Simulation summary

Crystal; Case; Theory; Remark; ΔE_r for forming the adsorbed products from the non-interacting reactants [eV]
pristine Ru(0001); "reaction Hf(NMe2)4 → Hf(NMe2)3* + NMe2* (Hf(NMe2)4 = tetrakis(dimethylamido)hafnium) at a full inhibitor layer of benzenethiol (bound by PhSH → C6H5S* + ½ H2; 1.9 per nm²), lateral cell area: 1.57 nm²"; rev-vdW-DF2//r2SCAN+rVV10; "not checked against measurements; the inhibitors move aside, over an unknown barrier"; 0.16